First-principles data

r²SCAN + spin-orbit coupling run on PbO (lead oxide) (Pnma), holes finished: Seebeck coefficient at 600 K (doping 1e+18 per cm³) = 686 μV/K, Seebeck coefficient at 600 K (doping 1e+19 per cm³) = 488 μV/K, Seebeck coefficient at 600 K (doping 1e+20 per cm³) = 296 μV/K, Seebeck coefficient at 600 K (doping 1e+21 per cm³) = 146 μV/K
r²SCAN+U run on Ca₂GaMoO₆ (calcium gallium molybdenum oxide) (P2₁/c) finished: vibrational free energy (50 K) = 64 meV/atom, vibrational free energy (100 K) = 62 meV/atom, vibrational free energy (200 K) = 54 meV/atom, vibrational free energy (298 K) = 38 meV/atom, vibrational free energy (600 K) = -47 meV/atom, vibrational free energy (1000 K) = -217 meV/atom
r2SCAN meta-GGA run on hexagonal YInO₃ (P6₃cm) finished: electron Frohlich coupling = 1.53, electron polaron binding = 104 meV, electron polaron mass = 0.53 m_e, mean longitudinal polar phonon = 66 meV
r2SCAN meta-GGA run on ordered Mg₀.₅Cd₀.₅Te₀.₅Se₀.₅ (R3m) finished: band edge's slope at 300 K (valence edge at a fixed lattice) = 0.29 meV/K, band edge's zero point shift (valence edge at a fixed lattice) = 40 meV, band edge's shift at 300 K (valence edge at a fixed lattice) = 111 meV
r2SCAN meta-GGA run on Zn3MnSe4 (P-43m) finished: rms displacement along one axis at 0 K (Zn) = 0.050 Å, rms displacement along one axis at 0 K (Mn) = 0.048 Å, rms displacement along one axis at 0 K (Se) = 0.044 Å
r2SCAN meta-GGA run on Zn₂PdO₄ (zinc palladium oxide) (Imma), evaluated at temperature T = 300 K finished: median free path (heat carriers) = 150 nm, median speed (heat carriers) = 3.0 km/s, median lifetime (heat carriers) = 35 ps
r²SCAN+rVV10 and r²SCAN run on Rb₂PdSe₂ (rubidium palladium selenide) (Immm) finished: electron Frohlich coupling = 1.77, electron polaron binding = 28 meV, electron polaron mass = 0.94 m_e, mean longitudinal polar phonon = 16 meV
r2SCAN meta-GGA run on Ag6V2O5(AsO4)2 (C2/c) finished: highest phonon frequency = 907 cm-1, highest longitudinal phonon frequency at gamma = 905 cm-1, mean phonon frequency = 320 cm-1, Debye temperature of the mean phonon frequency = 613 K, widest phonon gap = 84 cm-1, zero point energy = 59.5 meV/atom